Within r²SCAN, a neutral O vacancy (next to 1 Mo) in orthorhombic MoIn2SbO8 in Cmmm (24-atom cell) (remark: not the ground state) is found to have a total spin magnetic moment of the cell of 2 μB and a maximum local spin moment of 0.570 μB.

Within GGA-PBEsol, an As atom occupying an O lattice site (3-fold site) in monoclinic tribarium tungstate (Ba3WO6) in C2/m (1 in 24) is found to have a total spin magnetic moment of the cell of 1 μB and a maximum local spin moment of 0.461 μB.

Within HLE17, a Ni atom occupying a Zn lattice site (site 1 of 3) in monoclinic Mg3CdZn4O8 in C2 (1 in 8) is found to have a total spin magnetic moment of the cell of 2 μB and a maximum local spin moment of 1.601 μB.

Ga substituting for Zn in ilmenite-type ZnSiO3 in R-3 (1 in 8) was studied in r2SCAN+D3(BJ)-ATM, where its total spin magnetic moment of the cell equals 1 μB and its maximum local spin moment equals 0.241 μB.

A neutral Ga vacancy (site 2 of 2) in cubic gallium sesquioxide (Ga2O3) in Ia-3 (40-atom cell) was studied in LAK, where its total spin magnetic moment of the cell equals 3 μB and its maximum local spin moment equals 0.303 μB.

Within GGA-PBEsol, a neutral In vacancy (site 1 of 2) in In3Al2N5 in R-3m (40-atom cell) is found to have a total spin magnetic moment of the cell of 1.028 μB and a maximum local spin moment of 0.102 μB.

A Co atom occupying a Si lattice site in ringwoodite (dimagnesium silicate) (1 in 8) was studied in r²SCAN, where its total spin magnetic moment of the cell equals 5 μB and its maximum local spin moment equals 3.132 μB.

A Ru atom occupying a Cd lattice site in orthorhombic dicadmium stannate (Cd2SnO4) in Pbam (1 in 8) was studied in HSE (remark: doubtful), where its total spin magnetic moment of the cell equals 0.111 μB and its maximum local spin moment equals 0.083 μB.

Se substituting for Cl in NaO2Cl in C2/c (1 in 6) was studied in TM, where its total spin magnetic moment of the cell equals 1 μB and its maximum local spin moment equals 0.332 μB.

A N atom occupying an O lattice site (site 2 of 2) in rhombohedral Ca3RuO6 in R-3 (1 in 24) was studied in r2SCAN+rVV10, where its total spin magnetic moment of the cell equals 7 μB and its maximum local spin moment equals 1.324 μB.

Within LAK, Mg substituting for In in InF3 in R-3c (under -1.5% of biaxial strain in the (0001) plane, 1 in 8) is found to have a total spin magnetic moment of the cell of 1 μB and a maximum local spin moment of 0.142 μB.

Within HSE, an In atom occupying a Cd lattice site in hexagonal lithium cadmium borate (1 in 6) (remark: doubtful) is found to have a total spin magnetic moment of the cell of 0.000 μB and a maximum local spin moment of 0.000 μB.

Within PBEsol+SOC, Sc substituting for Gd in M-type GdTaO4 in C2/c (1 in 4) (remark: doubtful) is found to have a total spin magnetic moment of the cell of 20.86 μB, a maximum local spin moment of 6.740 μB and a largest single-atom μ_orb (magnitude) of 0.015 μB.

Within LDA, a N atom occupying an O lattice site (site 4 of 4) in monoclinic TiSi3O8 in P2/m (6.25% N) is found to have a total spin magnetic moment of the cell of 1 μB and a maximum local spin moment of 0.282 μB.

Within r²SCAN, a neutral Sr vacancy in rhombohedral SrCaSSe in R3m (28-atom cell) (remark: doubtful: the moment doesn't fit the electron count, so bands are partly filled on this k-mesh) is found to have a total spin magnetic moment of the cell of 1.778 μB and a maximum local spin moment of 0.307 μB.

A Si atom occupying a N lattice site (next to 2 Sc and 3 Y) in orthorhombic YSc2N3 in Cmcm (1 in 18) was studied in r2SCAN+D3(BJ), where its total spin magnetic moment of the cell equals 1 μB and its maximum local spin moment equals 0.340 μB.

A neutral Li-on-Te antisite (next to 2 Bi, 3 Li and 1 Y) in Li2YBiTe4 in P2/m (32-atom cell) was studied in GGA-PBEsol (remark: doubtful), where its total spin magnetic moment of the cell equals 0.333 μB and its maximum local spin moment equals 0.056 μB.

A Se atom occupying an As lattice site (site 3 of 6) in trigonal GaBAs2 in P3m1 (1 in 24) was studied in LDA (remark: doubtful: the moment doesn't fit the electron count, so bands are partly filled on this k-mesh), where its total spin magnetic moment of the cell equals 0.549 μB and its maximum local spin moment equals 0.032 μB.

Within r²SCAN, a B atom occupying a Si lattice site (site 5 of 5) in monoclinic SnSi5N8 in Pm (1 in 10) is found to have a total spin magnetic moment of the cell of 1 μB.

Within TM, a Bi atom occupying a Sn lattice site in orthorhombic K2CdSn in Cmcm (1 in 8) (remark: doubtful) is found to have a total spin magnetic moment of the cell of 0.250 μB and a maximum local spin moment of 0.009 μB.

A Pt atom occupying a Rh lattice site in trigonal BaRhSbO6 in P312 (1 in 6) was studied in r²SCAN, where its total spin magnetic moment of the cell equals 11 μB and its maximum local spin moment equals 1.050 μB.

Within RS-DDH, a neutral Be interstitial in NaLiBe2As2 in P-3m1 (54-atom cell) (remark: doubtful) is found to have a total spin magnetic moment of the cell of 0.000 μB.

Within B1WC, a neutral Ca vacancy in cubic CaHe2ZrF6 in Fm-3m (40-atom cell) is found to have a total spin magnetic moment of the cell of 2 μB.

Within GGA-PBEsol, a F atom occupying an O lattice site in tetragonal Cs2MoOCl5 in I4mm (1 in 4) is found to have a total spin magnetic moment of the cell of 5 μB and a maximum local spin moment of 1.099 μB.